First-principles data

Formula & Symmetry & System & Theory & Cleavage energy [J m⁻²] \\
\hline
rhombohedral NiSSe & R$\bar{3}$m, No. 166 & 2D slab, 2 layers & r2SCAN+rVV10 & 0.50 \\